When C₁₁H₁₀N₂O₃S in P1̄ is calculated with r2SCAN+rVV10 shifted to the HSE06 gap, the refractive index at long wavelengths is 2.01, the electronic permittivity is 4.04, the refractive index at 589 nm is 2.49, the birefringence at long wavelengths is 0.719, the birefringence at 589 nm is 1.296 and the onset of direct absorption at 1 per μm is 2.08 eV.
When K3Ni2SbO6 in C2/m is calculated with r2SCAN+U shifted to the HSE06 gap, the refractive index at long wavelengths is 1.87, the electronic permittivity is 3.48, the refractive index at 589 nm is 1.90, the birefringence at long wavelengths is 0.074, the birefringence at 589 nm is 0.083 and the Abbe number is 37.
When C9H10Cl2CuN2 in P-1 is calculated with r2SCAN+rVV10 shifted to the HSE06 gap, the refractive index at long wavelengths is 1.78, the electronic permittivity is 3.18, the refractive index at 589 nm is 1.84, the birefringence at long wavelengths is 0.338, the birefringence at 589 nm is 0.390 and the Abbe number is 16.
We ran r2SCAN+rVV10 shifted to the HSE06 gap on KMgScCl₆ in P3̄1c and found that its refractive index at long wavelengths is 1.68, its electronic permittivity is 2.81, its refractive index at 589 nm is 1.70, its birefringence at long wavelengths is 0.014, its birefringence at 589 nm is 0.016 and its Abbe number is 38.
We ran r2SCAN shifted to the HSE06 gap+SOC on Ba₄BiSbO in I4mm and found that its refractive index at long wavelengths is 2.95, its electronic permittivity is 8.69, its refractive index at 589 nm is 3.56, its birefringence at long wavelengths is 0.091, its birefringence at 589 nm is 0.211 and its onset of direct absorption at 1 per μm is 0.85 eV.
When Ba5Mo2O10 in Cc is calculated with r2SCAN+U shifted to the HSE06 gap, the refractive index at long wavelengths is 2.15, the electronic permittivity is 4.63, the refractive index at 589 nm is 2.22, the birefringence at long wavelengths is 0.031, the birefringence at 589 nm is 0.143 and the onset of direct absorption at 1 per μm is 1.94 eV.
We ran r2SCAN+U shifted to the HSE06 gap on CeH₂CP₂O₆ in C2/m and found that its refractive index at long wavelengths is 1.88, its electronic permittivity is 3.53, its refractive index at 589 nm is 1.96, its birefringence at long wavelengths is 0.106, its birefringence at 589 nm is 0.130 and its Abbe number is 11.
We ran r2SCAN+rVV10 shifted to the HSE06 gap on C₁₃H₁₄N₂O₅S in P1̄ and found that its refractive index at long wavelengths is 1.83, its electronic permittivity is 3.35, its refractive index at 589 nm is 1.92, its birefringence at long wavelengths is 0.394, its birefringence at 589 nm is 0.516 and its Abbe number is 10.
We ran r2SCAN shifted to the HSE06 gap on Er2(SeO3)3 in P-1 and found that its refractive index at long wavelengths is 1.84, its electronic permittivity is 3.40, its refractive index at 589 nm is 1.87, its birefringence at long wavelengths is 0.129, its birefringence at 589 nm is 0.139 and its Abbe number is 40.
When WMo₃Te₆Se₂ in P3m1 is calculated with r2SCAN+rVV10 shifted to the HSE06 gap, the refractive index at long wavelengths is 3.90, the electronic permittivity is 15.2, the refractive index at 589 nm is 4.68, the birefringence at long wavelengths is 0.810, the birefringence at 589 nm is 0.954 and the onset of direct absorption at 1 per μm is 1.31 eV.
We ran r2SCAN+rVV10 shifted to the HSE06 gap on LiTlTe2 in I-42d and found that its refractive index at long wavelengths is 2.95, its electronic permittivity is 8.71, its refractive index at 589 nm is 4.19, its birefringence at long wavelengths is 0.015, its birefringence at 589 nm is 0.252 and its onset of direct absorption at 1 per μm is 1.47 eV.
When Sr₅Ti₅O₁₃ in P1̄ is calculated with r2SCAN+U shifted to the HSE06 gap, the refractive index at long wavelengths is 2.56, the electronic permittivity is 6.55, the refractive index at 589 nm is 2.37, the birefringence at long wavelengths is 0.476, the birefringence at 589 nm is 0.351 and the onset of direct absorption at 1 per μm is 1.00 eV.
We ran r2SCAN+rVV10 shifted to the HSE06 gap on C₁₄H₂₁NO₃ in P2₁ and found that its refractive index at long wavelengths is 1.70, its electronic permittivity is 2.88, its refractive index at 589 nm is 1.73, its birefringence at long wavelengths is 0.232, its birefringence at 589 nm is 0.265 and its Abbe number is 28.
When BaCeCl₆ in C2/m is calculated with r2SCAN+rVV10 shifted to the HSE06 gap, the refractive index at long wavelengths is 1.86, the electronic permittivity is 3.48, the refractive index at 589 nm is 1.94, the birefringence at long wavelengths is 0.106, the birefringence at 589 nm is 0.132 and the Abbe number is 12.
We ran r2SCAN shifted to the HSE06 gap+SOC on RbPbClF₂ in Cmcm and found that its refractive index at long wavelengths is 1.74, its electronic permittivity is 3.03, its refractive index at 589 nm is 1.78, its birefringence at long wavelengths is 0.028, its birefringence at 589 nm is 0.031 and its Abbe number is 29.
We ran r2SCAN+rVV10 shifted to the HSE06 gap on C₁₄H₁₀O₄Sn in P1̄ and found that its refractive index at long wavelengths is 1.98, its electronic permittivity is 3.93, its refractive index at 589 nm is 2.14, its birefringence at long wavelengths is 0.135, its birefringence at 589 nm is 0.171 and its Abbe number is 6.9.